Calculations on Ni4CoO4(PO4) (I-4m2) (element: Co) with PBEsol+U+V (U and V by linear response) yield a maximum local magnetic moment (PBEsol+U+V) of 2.76 μ_B.
Calculations on Fe$_2$VO$_5$ (C2/c, monoclinic) (element: Fe) with PBEsol+U+V (U and V by linear response) yield a maximum local magnetic moment (PBEsol+U+V) of 3.93 μ_B.
Calculations on CoF3 (C2/c) (element: Co) with PBEsol+U+V (U and V by linear response) yield a maximum local magnetic moment (PBEsol+U+V) of 3.04 μ_B.
Calculations on RbVBr$_3$ (P6$_3$/mmc, hexagonal) (element: V) with PBEsol+U+V (U and V by linear response) yield a maximum local magnetic moment (PBEsol+U+V) of 2.57 μ_B.
Calculations on FeCO$_3$ (C2/c, monoclinic) (element: Fe) with PBEsol+U+V (U and V by linear response) yield a maximum local magnetic moment (PBEsol+U+V) of 3.49 μ_B.
With PBEsol+U+V (U and V by linear response), we obtain for Fe(SO4)F (C2/c) a maximum local magnetic moment (PBEsol+U+V) of 3.96 μ_B.
Calculations on Ruddlesden-Popper Sr$_2$TiO$_4$ (I4/mmm, tetragonal) (element: Ti) with PBEsol+U+V (U and V by linear response) yield a maximum local magnetic moment (PBEsol+U+V) of 0.00 μ_B.
Calculations on FeCl$_3$ (R-3c, rhombohedral) (element: Fe) with PBEsol+U+V (U and V by linear response) yield a maximum local magnetic moment (PBEsol+U+V) of 3.96 μ_B.